Crystal, System, Theory, Remark, Result
beta-silicon nitride, "C–Ti complex (CSi–TiSi), net charge -1, electron spin 1/2, roughly Cs local symmetry", DD-PBE0 on HSE06 geometries, -, net spin on all the C atoms 0.01 electrons; net spin on all the N atoms 0.08 electrons; net spin on all the Si atoms 0.04 electrons; net spin on all the Ti atoms 0.87 electrons
unpassivated GaP(110) surface, "etch step *PH2 + *PH → *P + PH3(g) (PH3 forming from PH2 and a neighbouring PH; once the site has reacted with 3 HCl), cell area 1.25 nm²", r²SCAN+rVV10, the initial surface may have a lower form, zero-point correction to the activation barrier -0.14 eV
corundum (aluminum oxide), "Si–Si complex (SiAl–SiAl), charge +1, spin 1/2, about C1 symmetry, nucleus: O with 3 Al at 1.81 to 1.91 Å, 2.29 Å from the atom with the most spin", DD-PBE0 on HSE06 geometries, this charge is never the stable one, isotropic ¹⁷O hyperfine coupling a -106 MHz; axial ¹⁷O hyperfine coupling b (A∥ = a + 2b) -13.3 MHz; quadrupole coupling eQVzz/h of ¹⁷O 2.40 MHz; net spin on the atom (in its Voronoi cell) 0.093 electrons
"fluorinated β-Ga2O3(010), with 11.6 F per nm²", "ligand transfer F* + PCl3 → Cl* + PFCl2, which hands Cl to a top Ga atom (originally bonded to 3 F and 2 O), 1.37 nm² cell", r²SCAN+rVV10, "the surface is metastable, as it has a lower form", zero-point correction to the activation barrier (from the adsorbed state) 0.00 eV; zero-point correction to the transition-state energy (relative to the separated reactants) 0.02 eV; zero-point correction to the adsorption energy before reaction 0.02 eV; zero-point correction to the reaction energy (from the separated reactants to the separated products) 0.01 eV